Calculated properties

Crystal; Symmetry; Case; measured; Theory; Remark; Result
AgSeO3; -; neutral vacancy on the selenium sublattice in a sheet, pure-element reservoirs, 20-atom supercell; -; HSE06; doubtful: it includes the strain energy of another functional's geometry; E_f 4.54 eV
potassium iron silver fluoride KFeAgF6; C2, #5; (100) surface, 5.9-Å-thick slab; -; r2SCAN; -; surface formation energy 0.36 J m-2
francium gold bromide Fr5AuBr4; I4/mmm, #139; (100) surface, 10.3-Å-thick slab; -; HISS; -; theoretical lowest direct band-gap energy E_dir 3.185 eV
terbium cobalt boride TbCo2B2; I4/mmm, #139; -; a = 3.557 Å (298 K); PBEsol; not the ground state; "lattice constant a 3.503 Å; unit-cell parameter c 9.193 Å; mass density 8.787 g cm⁻³; mean NN distance 2.156 Å; shortest interatomic distance 1.990 Å"
Mo3SnS4Se4; P3m1, #156; arsenic-on-sulfur substitution (site 2 of 4), 1 out of 12; -; HSE06; doubtful: it includes the strain energy of another functional's geometry; energy of substitution 1.54 eV
V5W4Ru intermetallic; P4/mmm, #123; (110) surface, 8.6-Å-thick slab; -; HSE06; -; theoretical VBM–CBM gap 0.00 eV
Pt3Sn2SeS9; Cm; sheet, 1 layer; -; optB88-vdW; doubtful: it includes the strain energy of another functional's geometry; formation enthalpy -0.44 eV per atom
MgLa3Zn4; R-3m; (10-10) surface, 7.3 Å film; -; PBEsol; -; surface formation energy 1.04 J m-2
Zr8C4O3; C2/m, #12; neutral vacancy on the zirconium sublattice (next to 3 C and 2 O), pure-element reservoirs, 30-atom supercell; -; GAM; doubtful: it includes the strain energy of another functional's geometry; E_f 3.38 eV
Ag3Cu intermetallic; P-6m2, #187; -; -; r2SCAN+D4; -; volume 15.7 Å³ per atom
Sc8AsP5S2; Immm; -; -; HSE06; -; theoretical VBM–CBM gap 0.00 eV
lithium iron titanium oxide LiFeTi2O6; R3, #146; -; -; PBEsol; not the ground state; elastic-constant Debye temperature TD 636.7 K